DFT results

PBEsol on HSE06 geometries predicts that the O-O pair (O_i–O_i) in ferroelectric orthorhombic hafnium oxide (charge -1, spin 1/2, about C1 symmetry, nucleus: O with 3 Hf at 2.03 to 2.29 Å, 4.03 Å from the atom with the most spin) (remark: this charge is never the stable one; the electron may be partly the host's own) has an isotropic hyperfine interaction with the oxygen-17 nucleus of -3.37 MHz, a ¹⁷O dipolar hyperfine coupling T (A∥ = a_iso + 2T) of -6.83 MHz, an electric quadrupole interaction constant eQV_zz/h of O-17 of 1.65 MHz and a net unpaired spin inside the atomic Voronoi polyhedron of 0.042 electrons.